First-principles data

* Ni at the Σ3 (111)[1-10] symmetric tilt grain boundary (coherent twin) in fcc Rh, substituting for Rh, 1.33 solute atoms per nm²: r2SCAN + Landauer transport (remark: this method missed its lab check on pure metals' clean boundaries; what a magnetic solute adds depends strongly on the functional; the functionals differ on the solute's moment; may not be converged) spin-up areal resistance 0.272 fΩ m², spin-down specific resistance 0.180 fΩ m²
* NiAl (CsCl prototype) with Al replaced by Mn at the Σ5 [001](210) STGB, 2.73 solute atoms per nm²: LDA + Landauer transport (remark: the same calculation in r2SCAN missed its lab check on pure metals' clean boundaries; what a magnetic solute adds depends strongly on the functional; may not be converged) spin-up areal resistance 1.86 fΩ m², spin-down specific resistance 1.83 fΩ m²
* cobalt-containing Σ = 7 (321)[-111] symmetrical tilt boundary in face-centred cubic Cu, substituting for Cu, 1.05 solute atoms per nm²: LDA + Landauer transport (remark: the same calculation in r2SCAN missed its lab check on pure metals' clean boundaries; the solute hardly binds there; the solute's site lies off the boundary plane; the functionals differ widely on the added resistance; what a magnetic solute adds depends strongly on the functional; may not be converged) spin-up areal resistance 0.339 fΩ m², spin-down specific resistance 0.686 fΩ m²
* RuAl bicrystal (CsCl structure type) with Ru atoms replaced by Co at its Σ9 (221)[1-10] symmetric tilt boundary, 3.75 solute atoms per nm²: r2SCAN + Landauer transport (remark: this method missed its lab check on pure metals' clean boundaries; the functionals differ widely on the added resistance; what a magnetic solute adds depends strongly on the functional; the functionals differ on the solute's moment; may not be converged) spin-up areal resistance 2.71 fΩ m², spin-down specific resistance 2.47 fΩ m²